With HISS, we obtain for substitutional Hf in cubic diamond (C) (net spin 0 μB at charge 0 and 1 μB at charge -1) (remark: such values missed their lab check) a relaxation energy (charge 0, from the geometry of charge -1) of 0.03 eV, a Huang Rhys factor (charge 0, from the geometry of charge -1) of 1.5, an effective phonon energy (charge 0, along the 0/-1 configuration coordinate) of 19 meV, a relaxation energy (charge -1, from the geometry of charge 0) of 0.72 eV, a Huang Rhys factor (charge -1, from the geometry of charge 0) of 39 and an effective phonon energy (charge -1, along the 0/-1 configuration coordinate) of 19 meV.

Calculations on an In atom (bonded to 5 O; 3.46 Å from the defect) at interstitial H (charge -1; as a hydroxyl; nearest metals Zn at 2.6 Å, Zn at 2.7 Å, In at 2.7 Å, Ga at 3.1 Å and Ga at 3.3 Å) in amorphous InGaZnO4 with DFT (r2SCAN) (remark: not checked against measurements; a learned potential made the glass; metals trap two of the electrons, and in HSE06 such forms are almost never as stable as charge +1; includes a lasting rearrangement of the glass; without the cell's charged background, about 0.2 eV higher per unit of positive charge; with the core hole its sign may differ) yield an initial-state In 1s binding-energy shift (relative to its element's mean in the defect-free film) of 0.36 eV and an initial-state In 1s binding-energy shift (relative to the same atom without the defect) of 0.13 eV.